First-principles data

Within r2SCAN ΔSCF on r2SCAN+rVV10 geometries, an O atom (in CH3O; bonded to C, and to 2 In of the surface) of the adsorbed product of the step OH* + MeOH → OMe* + H2O on (111) facet of In2O3 in the bixbyite structure, hydroxylated to 3.4 bridging OH per nm² (surface coverage 0.56 nm⁻²) (remark: the product may have lower forms) is found to have an E_B(O 1s) (adsorbate-free surface E_vac = 0, calibrated to one experimental line) of 535.08 eV, an O 1s chemical shift referenced to the substrate's own O 1s line of 1.21 eV, an initial-state term of ΔE_B(O 1s) relative to the substrate line of 0.25 eV and a screening component of the substrate-referenced oxygen 1s binding-energy shift of 0.96 eV. the gas-phase ligand exchange MoI4 + Zn(C2H5)2 → Mo(C2H5)I3 + Zn(C2H5)I was studied in r2SCAN-D4//ωB97X-D3(BJ) (remark: not checked against measurements), where its ΔH_rxn at 298 K equals -57.4 kJ/mol. Within r2SCAN+rVV10, antipolar orthorhombic (Pbca) ZrO2 (clamped to the polar phase's (101) plane at +2% biaxial strain, in its own lowest orientation) is found to have a Bader charge of Zr (average) of 2.69 e and a Bader charge of O (average) of -1.35 e. The etch step (*Ge)GeI3 + H(g) → *Ge• + GeHI3(g) (H• breaking the last Ge-Ge back bond) on Ge(111), with one H on each top Ge atom (1.25 nm² cell) was studied in RPBE//r2SCAN+rVV10 (remark: not checked against measurements), where its E_ads of the reactant (negative if bound) equals 0.09 eV. Within r2SCAN ΔSCF on r2SCAN+rVV10 geometries, a surface Hf atom (bonded to 7 O, and to Br of the adsorbate; 2.2 Å below the adsorbate-free surface's top heavy atom; one of 2 alike) beside intact adsorbed SiBr4 on OH-terminated m-HfO2(-111) (terminal OH: 2.3 nm⁻², bridging OH: 2.3 nm⁻²) (surface coverage 0.76 nm⁻²) (remark: its lab check passed, but had no case like this; partly dissociated, with a bond stretched by over 18%; its calibration, in a metal, may not carry over; at best metastable, as a reacted form is lower; less sure for a transition metal in a compound) is found to have an E_B(Hf 4f7/2) (adsorbate-free surface E_vac = 0, calibrated to one experimental line) of 21.47 eV. Within r2SCAN+rVV10, gallium and gadolinium co-doped AlN, rocksalt phase, at 12.5% and 12.5% of the cation sites, respectively (cell and ions relaxed to zero stress, single Al36Ga6Gd6N48 SQS cell) (remark: the same calculation in HSE06 missed its lab check; 4f levels left out) is found to have a calculated E_g (counting any defect levels) of 2.8 eV. Within HSE06, Si_B-B_N in h-boron nitride (at the measured lattice, charge 0, spin 1/2, about Cs symmetry, nucleus: Si with 2 N at 1.66 Å and 1 B at 1.76 Å, part of the defect, 1.76 Å from the atom with the most spin) is found to have an integrated spin magnetization in the atom's Voronoi volume of 0.119 electrons, a N_s↑ − N_s↓ in the atom's PAW sphere of 0.002 electrons, an atomic p spin population ρ_p (PAW sphere) of 0.047 electrons and an integrated d spin density inside the atomic PAW sphere of 0.010 electrons. An O atom (bonded to 3 Ga and 1 Zn; to 2 Ga and 2 Zn without the defect; 2.22 Å from the defect) at an O vacancy (charge +2; the missing O was bonded to 2 Ga and 2 Zn; nearest metals Ga at 2.1 Å, Ga at 2.3 Å, Zn at 2.4 Å, Zn at 2.7 Å and Ga at 3.6 Å) in amorphous Ga-Zn oxide (Ga:Zn = 2:1) was studied in LAK on r2SCAN geometries (remark: such values missed their lab check; a learned potential made the glass), where its ¹⁷O C_Q equals 2.87 MHz. The point defect P_Al in wurtzite aluminum nitride (No. 186) (spin state with total moment 1 μB for defect charge +1 and 0 μB for defect charge 0, metastable form of the defect at charge +1) was studied in HISS (remark: one charge is never the lowest (negative U); such values missed their lab check), where its relaxation energy in charge state +1, from the equilibrium geometry of charge state 0 equals 1.54 eV, its electron–phonon coupling strength (Huang–Rhys factor) in charge state +1, from the geometry of charge state 0 equals 32, its effective vibrational quantum ħΩ at charge +1 along the generalized coordinate Q between charge states +1 and 0 equals 44 meV, its relaxation energy in charge state 0, from the equilibrium geometry of charge state +1 equals 1.89 eV, its electron–phonon coupling strength (Huang–Rhys factor) in charge state 0, from the geometry of charge state +1 equals 30 and its effective vibrational quantum ħΩ at charge 0 along the generalized coordinate Q between charge states +1 and 0 equals 61 meV. C diffusion along the Σ11 (113)[1-10] symmetric tilt grain boundary in fcc Cu was studied in GGA-PBEsol (remark: the same calculation in r2SCAN missed its lab check), where its interstitial C migration energy along [1-10] equals 1.43 eV and its interstitial C migration energy along [33-2] equals 1.49 eV. Within ωB97M-V//r2SCAN+rVV10, pyridine adsorbed on α-cristobalite SiO2(101) with 4.9 OCH3 per nm² (associative (non-dissociative) adsorption at 0.61 nm⁻²) (remark: not checked against measurements; distant slab atoms move, so it may depend on the cell's size) is found to have an adsorption energy E_ads (negative = exothermic) of -0.50 eV. the prereaction complex for the insertion RuF5(g) + SiF2(g) → Ru(SiF3)F4(g) (spin multiplicity 4) was studied in ωB97X-D3(BJ), where its entropy minus the summed entropies of the isolated reactants, all at 1 bar and 298 K equals -139.4 J/(mol K), its sum of Hirshfeld atomic charges Σq over the fragment from reactant 1 equals -0.26 e and its net spin population on the first reactant fragment equals 2.07. Within r2SCAN + harmonic transition-state theory, an O vacancy near the interface of nitrided SiO2 on the polar faces of 4H-SiC (0.6 Å into the amorphous SiO2 from interface 2, the C face, (000-1), of 4H-SiC against nitrided SiO2, total charge 0, reaction: Si-C + H2 → Si-H + H-C) (remark: one path at one site in one model; may include a change elsewhere in the stack; the reactants have a lower arrangement; only H's modes are counted; no tunnelling; not checked against measurements) is found to have a forward-rate isotope ratio, H over D, at T = 125 °C of 1.6 and a forward-rate isotope ratio, H over D, at T = 400 °C of 1.8. Al on Zn's site next to Li on Zn's site in wurtzite ZnO (P63mc) (charge 0, Cs symmetry, local vibrational mode: the 7th highest of 10, in a phonon gap) was studied in r²SCAN (remark: its lab check passed, but had no case like this), where its isotope shift Δω of the harmonic mode frequency for the ⁶Li defect relative to the ⁷Li defect equals 2.9 cm⁻¹. Within r²SCAN, In on Hf's site near the interface of amorphous HfO2 on amorphous InGaZnO4 (1.5 Å into the amorphous HfO2 from interface 1, at a site bonded to 6 O, Fermi level at the VBM of amorphous InGaZnO4, against tetragonal In and hcp Hf) (remark: one site in one model; includes a wider rearrangement of the stack; not converged with the cell's size; not checked against measurements) is found to have an E^f (q = +1) of 6.50 eV. An O atom (bonded to 3 Ga; 2.84 Å from the defect) at interstitial H (charge -1; as H on metal; nearest metals Ga at 1.6 Å, Zn at 2.4 Å, Ga at 2.8 Å, Zn at 2.9 Å and Ga at 3.0 Å) in amorphous In-Ga-Zn-O (In:Ga:Zn = 1:4:1) was studied in LAK on r2SCAN geometries (remark: such values missed their lab check; a learned potential made the glass; usually not the lowest form at this charge; the sign means little, as η is near 1), where its ¹⁷O C_Q equals 3.58 MHz.